Simulation summary

We ran r2SCAN on a zinc dopant on an aluminum site in Sc$_6$Al$_2$CN [#139] (substituted fraction x = 1/6) and found that its lattice parameter along the a axis is 6.293 Å, its cell length c is 8.897 Å, its doped-site bond distance d$_{avg}$, averaged over the 12 nearest neighbours is 3.132 Å and its relative change in volume per atom is -0.154 %.